Simulation summary

At the PET-OMAD-S (machine-learned potential) level, antiperovskite Sc3InB [Pm-3m] shows a compression modulus of 75 GPa. At the MACE-MPA-0 (machine-learned potential) level, Au shows a compression modulus of 135 GPa. Measurements on it find a bulk modulus of 180 GPa (fcc). According to DFT-PBEsol, Al2BAs3 [P3m1] has a compression modulus of 82 GPa. According to DFT-PBEsol, A-type La2O3 (under 4 GPa pressure) has a compression modulus of 139 GPa. Experimentally, La2O3 (A-type hexagonal, P-3m1) at ambient pressure has a bulk modulus of 113 GPa. According to EAM (force field), CoAl3 [P4/mmm] has a compression modulus of 87 GPa. According to DFT-PBEsol, Li2PtAl [F-43m] has a compression modulus of 92 GPa. According to PET-OMAD-S (machine-learned potential), LiMg2Ag3 [P-3m1] has a compression modulus of 60 GPa. At the DFT-r2SCAN level, TiCuAl2 [P-6m2] shows a compression modulus of 120 GPa. According to EAM (force field), NiCuAl2 [R3m] (remark: doubtful: it relaxed to a cell whose proportions differ from the given one's by over 8%) has a compression modulus of 81 GPa. At the PET-OMAD-S (machine-learned potential) level, YScSb2 [P4/mmm] shows a compression modulus of 65 GPa. At the MACE-MPA-0 (machine-learned potential) level, ScTaO4 [I-4m2] shows a compression modulus of 165 GPa. According to DFT-PBEsol, LiCu2Si [Fm-3m] has a compression modulus of 118 GPa. According to DFT-PBEsol, HfAu2Zn [Fm-3m] has a compression modulus of 159 GPa. At the PET-OMAD-S (machine-learned potential) level, defect chalcopyrite CdGa2S4 (under 1.5 GPa pressure) shows a compression modulus of 46 GPa. According to PET-OMAD-S (machine-learned potential), MgAg2Zn [Fm-3m] has a compression modulus of 86 GPa. At the DFT-PBEsol level, LaMo2B2 [I4/mmm] shows a compression modulus of 115 GPa.